Computed values

LDA run on MgIn3 (Pm-3m) finished: frequency of the lowest Γ-point optical mode (negative values denote imaginary frequencies) = 66.20 cm^-1